Simulation summary

Co₂Ti₃W(PO₄)₆ (R3) / r2SCAN+U / energy above hull 25 meV/atom / density 3.79 g/cm³